r²SCAN gives NaAu(SO4)2 (P2_1/c, monoclinic) a mean electron effective mass of 21.00 electron masses.
r2SCAN+rVV10 gives Ba3TeSe2 (P-3m1, trigonal) a mean electron effective mass of 0.41 electron masses.
r2SCAN+rVV10 predicts that C13H8Br3CuN2O (Pc) has a mean electron effective mass of 4.80 electron masses.
r2SCAN+rVV10 gives NbF5 (Pnma, orthorhombic) a mean electron effective mass of 4.80 electron masses.
r²SCAN predicts that TlCr2RhO8 (P-3m1) has a mean electron effective mass of 1.60 electron masses.
r²SCAN gives Pb3Zn3PoO6(PO4)2 (P321, trigonal) a mean electron effective mass of 22.00 electron masses.
r2SCAN+rVV10 predicts that MgH4S2I2 (Cmm2, orthorhombic) has a mean electron effective mass of 0.99 electron masses.
r2SCAN+rVV10 gives HoYCBr2 (P3m1, trigonal) a mean electron effective mass of 0.50 electron masses.
r2SCAN+U gives Rb2VF4 (I4/mmm, tetragonal) a mean electron effective mass of 0.53 electron masses.
r2SCAN+rVV10 gives La5As4N (I4, tetragonal) a mean electron effective mass of 0.21 electron masses.
r2SCAN+rVV10 gives C3H9BF3P (P21/m) a mean electron effective mass of 1.60 electron masses.
r²SCAN gives Ba3Al2O5Cl2 (I2_13, cubic) a mean electron effective mass of 0.41 electron masses.
r2SCAN+rVV10 predicts that Mg3ZnBr8 (R-3m) has a mean electron effective mass of 0.43 electron masses.
r2SCAN+rVV10 predicts that Cs3NbSe4 (Pnma, orthorhombic) has a mean electron effective mass of 2.30 electron masses.
r2SCAN+rVV10 predicts that Cs2AgGaCl6 (Fm-3m, cubic) has a mean electron effective mass of 0.30 electron masses.
r2SCAN+U gives Ba3CoO5 (I4/mcm, tetragonal) a mean electron effective mass of 6.90 electron masses.
HSE06 predicts that Ti5TaO12 (C2/m, monoclinic) has a mean electron effective mass of 1.10 electron masses.
r2SCAN+rVV10 predicts that C12H18N4O6 (P2_1/c, monoclinic) has a mean electron effective mass of 7.90 electron masses.
r2SCAN+rVV10 gives C8H15N3O3S (P-1, triclinic) a mean electron effective mass of 8.80 electron masses.
r2SCAN+rVV10 gives Ba2Mg2Sb2O (P6_3/mmc, hexagonal) a mean electron effective mass of 0.32 electron masses.
r²SCAN predicts that Yb3P6O6N8 (P-3) has a mean electron effective mass of 0.65 electron masses.
r²SCAN gives NaAlSe2 (I4/mcm, tetragonal) a mean electron effective mass of 0.22 electron masses.
r2SCAN+rVV10 gives TbBiI6 (C2, monoclinic) a mean electron effective mass of 1.20 electron masses.
r2SCAN+rVV10 gives Cu2AsBr5 (P1, triclinic) a mean electron effective mass of 1.50 electron masses.